Simulation summary

* bare Ru(0001), reaction [C3H8N]* + Hf(NMe2)4 → NMe2* + [C3H8N]Hf(NMe2)3* (Hf(NMe2)4 = tetrakis(dimethylamido)hafnium) at a full inhibitor layer of trimethylamine (bound by NMe3 → C3H8N* + ½ H2; 3.2 per nm²), 1.57 nm² cell: optB88-vdW//r2SCAN+rVV10 (remark: not checked against measurements) reaction energy to the adsorbed products, relative to the separated reactants 0.45 eV
* clean (110) facet of W, reaction Hf(NMe2)4 → Hf(NMe2)3* + NMe2* (Hf(NMe2)4 = tetrakis(dimethylamido)hafnium) at a full inhibitor layer of isopropanol (bound by iPrOH → C3H7O* + ½ H2; 4.0 per nm²), less one molecule per cell,, cell footprint 1.48 nm²: r2SCAN+rVV10 (remark: not checked against measurements; a product has no bond to the surface, and might desorb; includes a rearrangement of the surface; the inhibitors move aside, over an unknown barrier) reaction energy to the adsorbed products, relative to the separated reactants -1.10 eV
* bare Mo(110), reaction WF6 → WF5* + F* (dissociative adsorption), 1.12 nm² cell: r2SCAN+rVV10 (remark: not checked against measurements; other bonds change too) energy change on going from the separated reactants to the product -4.04 eV
* amorphous SiO2 with a surface OH concentration of 4.1 per nm², reaction O-SiH(NMe2)2* + H2O → O-SiH(NMe2)(OH)* + HNMe2 (co-reactant's ligand exchange; following O-H* + SiH(NMe2)3 → O-SiH(NMe2)2* + HNMe2; the grafted Si is bonded to one O of the surface), cell cross-section 1.45 nm² parallel to the surface: RPBE//r2SCAN+rVV10 (remark: not checked against measurements; one patch of a glass that a learned potential made; the by-product is still bonded) reaction energy from separated reactants to adsorbed products, before desorption -0.04 eV, product desorption energy -0.67 eV
* surface reaction MoONCl(ads) + H(ads) → MoON(ads) + HCl(ads) on Mo/N-terminated β-Mo2N(001): rev-vdW-DF2 (remark: this method puts whole depositions too far uphill) ΔrE for separately adsorbed species 2.32 eV
* amorphous Si3N4, surface groups: 4.3 NH2/nm² + 4.3 NH/nm², reaction N-H* + SiH(NMe2)3 → N-Si(NMe2)3* + H2 (SiH(NMe2)3 = tris(dimethylamino)silane), cell footprint 1.16 nm²: optB88-vdW//r2SCAN+rVV10 (remark: not checked against measurements; its edge-sharing tetrahedra may be unusually reactive; one patch of a glass that a learned potential made; the slab has a lower form) reaction energy to the adsorbed products, relative to the separated reactants -1.30 eV, reaction energy to the fully separated products, referenced to the separated reactants -1.30 eV
* otherwise clean Si(001)-2×1, with its top layer of Ge, reaction C(CH3)3* → H* + CH2C(CH3)2(g) (β-hydride elimination; the group's β H atom goes to a surface Ge atom that is two bonds from its site) at the two atoms of one dimer (Ge-C(CH3)3 and Ge-H), 2.36 nm² cell: HSE06-D3(BJ)//r2SCAN+rVV10 (remark: not checked against measurements; a state with two lone dangling bonds may have a lower, spin-polarized form; its electronic state is in doubt) energy of reaction to the separated products 2.01 eV, product desorption energy 1.07 eV
* dissociation of adsorbed N2H4 into adsorbed NH2NH and H on Cl-precovered Rh(111) (6.0 Cl atoms per nm²), 1.01 nm² of surface per periodic cell: optB88-vdW//rev-vdW-DF2 (remark: not checked against measurements) ΔrE for separately adsorbed species 0.33 eV